Cu [Fm-3m], substitutional Zr-S pair (both on Cu sites), 108-site supercell, 3.15 Å apart, on lattice sites 3.57 Å apart, sharing 4 host neighbours by r2SCAN meta-GGA → minimum S-Cu distance 2.36 Å, off-center displacement of S 0.40 Å